formula, system, theory, remark, result
SiO2 on (110) silicon (model 2), model's 104 Si atoms bonded to four Si in the Si in a stack, PBEsol on HSE06 geometries, atoms' shifts narrowly missed their lab check; one small model of the interface; the frozen core made Si's shifts 12% too large in test molecules, "mean initial-state Si 2p core-level shift (CLS), referenced to the average BE inside the Si -0.01 eV; lowest initial-state shift ΔE_B of the Si 2p level relative to its mean in the interior of the silicon -0.61 eV; maximum initial-state Si 2p core-level shift relative to the mean line inside the Si 0.31 eV"
polar orthorhombic ZrO2 (space group 29) with cation-site Ca at 3.12% and compensating O vacancies on 1.56% of the O sublattice, "uniform switching with polar-spacer interchange, (001) film, ε_biax = 0%, one quasirandom Zr31CaO63 cell", PBEsol, the same calculation in r2SCAN+rVV10 missed its lab check; real films switch at far lower fields, "ideal coercive field from the steepest point of the switching energy profile, forward 8.0 MV/cm; intrinsic coercive field from max. dE/dP along the path, backward switching 6.9 MV/cm"
the gas-phase reaction InH2(SH) → InH + H2S, -, transition-state theory on r²SCAN-D4//PBE0-D3(BJ), not checked against measurements, log10 k∞ (s⁻¹) at 200 °C -5.8; log10 k∞ (s⁻¹) at 300 °C -2.3; log10 k∞ (s⁻¹) at 400 °C 0.1
"m-Hf0.5Zr0.5O2 (110) slab in vacuum (P21/c, 7 cation layers)", "Hf and Zr alternating from plane to plane, clean and uncapped", r²SCAN+rVV10, not checked against measurements, longitudinal surface stress along the 5.27 Å edge of the surface cell (negative if compressive) -0.59 N/m; diagonal component of the surface stress tensor perpendicular to the 5.27 Å lattice vector (tension taken as positive) 4.26 N/m; absolute shear surface stress along the 5.27 Å lattice vector 0.12 N/m